DFT results

- Ru2NbTi [P4/mmm, #123], neutral vacant Ru site, periodic cell with 32 atoms: PBEsol avg. 1NN radial relaxation around the defect (+ outward, − inward) -0.089 Å, displacement d_max of the most displaced host atom 0.117 Å